DFT results

Task: estimate the DFT-PBE result for a (110)-oriented surface of YPtBi (F-43m, cubic) (11.9 Å film).
Answer: electron affinity (EA) 3.6 eV

Q: What does PBEsol+D3(BJ) give for a (110)-oriented surface of γ-CuBr (F-43m, cubic) (10.1 Å film)?
A: The electron affinity (EA) is 4.0 eV.

Task: estimate the HSE06@PBE result for a (11-20)-oriented surface of wurtzite MgTe (20.5 Å film).
Answer: electron affinity (EA) 3.0 eV

Task: estimate the PBE+D3(BJ) result for the (100) surface of Ag2IBr (P4/nmm) (8.6 Å film).
Answer: electron affinity (EA) 4.2 eV